Simulation summary

When ordered InAs0.5SbP2.5 (space group I-4m2) (constrained to the In2AsAl2P5 lattice) is calculated with HSE, the N(E) within ~0.2 eV of EF is 0.394 states/eV per atom.
We ran r2SCAN+rVV10 on AlCu11 (space group C2/m) and found that its formation energy per atom is -0.06 eV per atom.
When Fe7Cr6 (space group R-3m) (+1% (0001) biaxial strain) is calculated with SevenNet-0 (machine-learned potential), the cell volume per atom is 11.5 Å³ per atom.
When C6H16O4P2 (space group P-1) (pressure: 4 GPa) is calculated with HSE06+D3, the first-shell C bond distance (max.) is 1.095 Å and the volumetric change is -15.06 %.
We ran PET-OMat-S+D3(BJ) (machine-learned potential) on boron trichloride (space group P63/m) (pressure: 8 GPa) and found that its bulk modulus is 46 GPa.
When MoNi7 (space group Fm-3m) (-4.5% (001) biaxial strain, out-of-plane dimension fixed) is calculated with PBEsol+DMFT, the largest long-lived d-shell local moment in the paramagnetic state is 0.333 μ_B, the largest instantaneous d-electron local moment is 1.761 μ_B and the mass enhancement m*/m is 1.648.
We ran HSE on zinc fluoride (space group Fm-3m) and found that its computed band gap is 5.82 eV. Experimentally, ZnF2 (P42/mnm) has a band gap of 7.0 eV.
When HfPt3Si4 (space group Pm) is calculated with PET-OMat-S (machine-learned potential), the formation energy per atom is -0.58 eV per atom.
When Sr3PbSn2O9 (space group P-3m1) is calculated with HSE, the cell volume per atom is 13.9 Å³ per atom.
When ordered In0.4Al0.6P (space group R3m) is calculated with GFN1-xTB (tight binding), the C44 is 26.52 GPa, the Poisson's ratio (Voigt–Reuss–Hill average) is 0.307, the Vickers hardness (empirical model) is 4.585 GPa, the longitudinal sound velocity vl (polycrystalline) is 5.744 km s⁻¹, the polycrystalline transverse sound velocity is 3.030 km s⁻¹ and the elastic Debye temperature θD is 352.8 K.
We ran GGA-PBEsol on Sr2Li2CoO2Se2 (space group I4/mmm) and found that its formation energy per atom is -1.70 eV per atom.
We ran HSE on AgHgInTe3 (space group Cm) and found that its computed Eg^dir is 0.402 eV.